Crystal & System & Functional & Remark & Isotropic ²⁹Si hyperfine coupling a [MHz] & Axial ²⁹Si hyperfine coupling b (A∥ = a + 2b) [MHz] \\
\hline
3C-silicon carbide & defect pair of a Si-site vacancy and a P dopant on a Si site, 3C polytype, charge -1, spin 1, about Cs symmetry, nucleus: Si with 4 C at 1.82 to 1.92 Å, 1.82 Å from the atom with the most spin, mean of 2 alike & PBEsol on HSE06 geometries & the isotropic part lacks core polarization & 9.04 & -0.41 \\
Si (silicon) & defect pair of interstitial F and substitutional S, charge 0, spin 1/2, about Cs symmetry, nucleus: Si with 4 Si at 2.36 to 2.37 Å, 8.06 Å from the atom with the most spin & DD-PBE0 on HSE06 geometries & probably depends on the cell's size; sensitive to the k-mesh; the isotropic part lacks core polarization & -19.3 & -0.28 \\